Formula; Symmetry; System; Method; Remark; Result
an isolated pair of neutral Na and V atoms; -; lowest electronic state found, head-on collision, by centre-of-mass energy; scalar-relativistic CCSD(T); not checked against measurements; "internuclear separation at closest approach for E = 10 eV 1.404 Å; internuclear separation at closest approach for E = 30 eV 1.150 Å; internuclear separation at closest approach for E = 100 eV 0.861 Å; internuclear separation at closest approach for E = 300 eV 0.606 Å; internuclear separation at closest approach for E = 1000 eV 0.4111 Å; internuclear separation at closest approach for E = 3000 eV 0.2577 Å"
molybdenum; -; point defect Fe_{Mo}; PBEsol; this method missed its lab check; "relaxation volume ΔV_rel -3.5 Å3; slope of the defect formation energy versus biaxial strain in the (110) plane (tensile positive) 67 meV/%; slope of defect formation energy vs. axial tensile strain, uniaxial stress in the [100] direction 30 meV/%"
an O vacancy near the interface of amorphous HfO2 on amorphous InGaZnO4; -; 5.1 Å into the amorphous InGaZnO4 from interface 1, at a site bonded to 2 Ga + 1 In + 1 Zn, Fermi level at the VBM of amorphous InGaZnO4, against O2 molecules; HISS; "one site in one model; not checked against measurements"; "formation energy, charge state +1 1.67 eV; formation energy, charge state 0 4.52 eV"
gas-phase dissociative electron attachment e⁻ + Si(NMe2)3 → Si(NMe2)2 + NMe2⁻; -; -; ωB97M-V//ωB97X-D3(BJ); not checked against measurements; 0 K thermochemical threshold energy 1.41 eV
the gas-phase reaction Ga(dmap) → Ga + dmap; -; dmap: 1-dimethylamino-2-propoxo; a collision-limit estimate on ωB97M-V//PBE0-D3(BJ); not checked against measurements; "log10(k∞,max/s⁻¹) at 200 °C -30.1; log10(k∞,max/s⁻¹) at 300 °C -21.9; log10(k∞,max/s⁻¹) at 400 °C -16.1"
SiO₂ (amorphous); -; reaction Si-O + H2S → Si-SH + H-O of one molecule with one Si-O bond, one scissile bond of 1.64 Å selected for a low-lying transition state, with 4 O around the target Si and 2 Si around the leaving O, whose other bond is at 128° to it; r2SCAN on r2SCAN+rVV10 geometries; "the same calculation in r2SCAN+rVV10 missed its lab check on reaction energies; a learned potential made the glass"; energy of reaction from the separated gas molecule and glass, negative when energetically favored 0.52 eV
gallium dangling bond back-bonded to three nitrogen atoms near the interface of Si₃N₄ on polar GaN faces; -; 0.6 Å into the GaN from interface 1, the Ga face, (0001), of GaN against Si3N4, total charge 0, reaction: Ga• + H2O → Ga-OH + H; RPBE; "one path at one site in one model; the bonds that change differ from those named; the released atom ends up bonded, not free; not checked against measurements"; apparent activation energy relative to the separated neutral dangling bond and gas-phase H₂O 1.62 eV
niobium metal; Im-3m; freestanding [110]-oriented nanowire, 1.09 nm in diameter,, 24 atoms per unit cell; RPBE on rescaled r2SCAN geometries; this method missed its lab check on elements' work functions; work function Φ 3.44 eV
removal of C₂H₄ from gaseous Rh(C₂H₄)₂ to leave Rh(C₂H₄); -; -; r2SCAN-D4//ωB97X-D3(BJ); not checked against measurements; bond dissociation energy at 0 K 1.65 eV
aluminum; Fm-3m; under uniaxial strain perpendicular to (110), in-plane lattice parameters fixed; r2SCAN; past the first instability in r2SCAN; "stiffness of the softest long-wavelength acoustic mode at a tensile strain of 18% -0.4 GPa; stiffness of the softest long-wavelength acoustic mode at a tensile strain of 21% -0.8 GPa"
gaseous MoBr(CO)2; -; name: bromodicarbonylmolybdenum; ωB97X-D3(BJ); a ground state's spin is unsure; "Mo–Br separation 2.447 Å; centre-to-ligand Mo–C distance 1.997 Å; Br–Mo–C angle 138 deg; C–Mo–C angle 84 deg"
a single Cu adatom on Ru(0001); -; -; r2SCAN+rVV10; this method missed its lab check on metal adatoms; ΔE_ads from the free atom (negative = exothermic) -3.644 eV
Na₂Si₂O₅ (amorphous); -; reaction Si-O + H2O → Si-OH + H-O of one molecule with one Si-O bond, for cleavage of an individual 1.57 Å Si–O bond chosen for a low-lying transition state, target Si bearing 4 O, departing O shared by 1 Si and 3 Na at 119°, 119° and 120° to that bond; transition-state theory on r2SCAN+rVV10; "not checked against measurements; a learned potential made the glass; other bonds change too; may be several orders of magnitude too high; the search is unsure in glasses with a metal; the attacked bond doesn't fully break; no tunnelling or back reaction"; reaction rate per bond at 25 °C in equilibrium with a gas reservoir at 1 bar (log10 of the value in s⁻¹) -6.5
rhombohedral Bi2Te3; R-3m; Cl on Te's site, on the 3a site with 6 Bi neighbours at a mean 3.27 Å; r2SCAN+rVV10 with HSE06 band edges; this method missed its lab check; "maximum stable charge state, q_max 1 e; lowest value of q among the stable charge states 0.00 e"
bare germanium (001) wafer surface, 2×1 reconstructed; -; "reaction SiH2(g) → SiH2* (addition to dangling bonds; the Si atom bridges the two sites) at the two atoms of one dimer (bare Ge and bare Ge), 2.56 nm² supercell"; HSE06-D3(BJ)//r2SCAN+rVV10; "not checked against measurements; a structure isn't fully relaxed"; overall reaction energy, from the separated reactants to the product -3.10 eV
gas-phase reaction Rh(acac)3 + NH3 → Rh(NH2)(acac)2 + Hacac; -; acac: acetylacetonato; transition-state theory on ωB97M-V//PBE0-D3(BJ); "not checked against measurements; the saddle lies below the separated products; a lower saddle may have been missed; the barrier from the reactants' complex may be much higher"; "lg(k′/s⁻¹) at 200 °C and 100 Pa coreactant partial pressure, pseudo-first-order -8.6; lg(k′/s⁻¹) at 300 °C and 100 Pa coreactant partial pressure, pseudo-first-order -6.5; lg(k′/s⁻¹) at 400 °C and 100 Pa coreactant partial pressure, pseudo-first-order -5.0"
isolated neutral Ca–Sb atom pair; -; zero of energy at infinitely separated atoms, lowest electronic state obtained; scalar-relativistic Hartree-Fock; not checked against measurements; "E_int at R = 1.2 Å 86.07 eV; E_int at R = 1.3 Å 60.10 eV; E_int at R = 1.4 Å 41.91 eV; E_int at R = 1.5 Å 29.57 eV; E_int at R = 1.6 Å 21.18 eV; E_int at R = 1.8 Å 11.37 eV"
C/Ir(100); -; most favorable site, 1.7 C atoms nm⁻²; BEEF-vdW on rescaled rev-vdW-DF2 geometries; "the same calculation in rev-vdW-DF2 missed its lab check on pure metals; the real surface reconstructs, unlike this one"; ΔE_ads(C) vs. CH₄(g) − 2 H₂(g) (< 0 exothermic) 1.05 eV
single In atom on unsupported monolayer hexagonal BN with a one-ring, six-atom pore; -; -; r2SCAN+rVV10; this method missed its lab check; "E_ads at the most favorable site, referenced to the isolated atom, positive for binding 4.28 eV; E_f at the lowest-energy site (μ_In = bulk In) -1.64 eV; energy at the global minimum site vs. adatom on the pristine sheet -3.96 eV"
PZT 50/50; R3m; point defect Taᵢ; r2SCAN; this charge state isn't settled; closest tantalum–oxygen distance, charge state -1 2.12 Å
aqueous cleavage of the Sn-O bond of Sn(OH)3-OGa(OH)2(H2O) (a cluster model of an oxide of In, Ga, Zn or Sn, such as IGZO or ITO) by F⁻; -; microsolvated by 3 extra waters, 1 mol/L etchant, metal binds the entering ligand first; r2SCAN-D4/SMD//B3LYP-D4; "this method missed its lab check; the change with temperature is unreliable; the metal has fewer neighbors than in many solids, so may react far more easily than its film; the metal may hold too few waters; ωB97M-V's barriers on metals are below measured ones; forms with a further bridge, which can be much lower, were left out"; log10 of the Eyring rate constant per bond (s⁻¹) at 80 °C and 1 M etchant 5.8
CaCuP; P6₃/mmc; at the r2SCAN equilibrium geometry; r2SCAN + Boltzmann transport with a constant mean free path; "this method missed its lab check; its Fermi surface is small, so slight doping could change this greatly; it has a gap, or nearly one, in some functional, so may be no metal; a component's sign depends on the scattering that is assumed; the bands' parts of the mean Hall coefficient nearly cancel, so unequal scattering could change even its sign; so anisotropic that a polycrystal's value can lie far from the mean"; "weak-field ordinary Hall coefficient at 295 K with the magnetic field along the a axis -105 ×10⁻¹⁰ m³/C; weak-field ordinary Hall constant at 295 K for a c-axis field (positive if hole-like) 560 ×10⁻¹⁰ m³/C; ordinary ⟨R_H⟩ (295 K, B → 0, orientation average) 117 ×10⁻¹⁰ m³/C"
disordered RuO₂ adlayer on Ru(0001) with surface OH coverage of 3.8 per nm² (model of native RuOx on Ru); -; "reaction Ru(tmm)(CO)3 → C7H5O3Ru* + H* (by C-H scission; Ru(tmm)(CO)3 = tricarbonyl(trimethylenemethane)ruthenium), surface cell area 1.57 nm²"; rev-vdW-DF2//r2SCAN+rVV10; "r2SCAN+rVV10 missed its lab check on barriers; includes a change of the surface's moments; its electronic state is in doubt; one patch of a glass that a learned potential made; the adsorbed molecule has a nearly broken bond"; activation barrier relative to the adsorbed state 1.18 eV
gas-phase dissociation PdCpF⁻ → PdCp + F⁻; -; -; ωB97M-V//ωB97X-D3(BJ); "not checked against measurements; a structure keeps a stray imaginary mode"; dissociation energy at 0 K 2.39 eV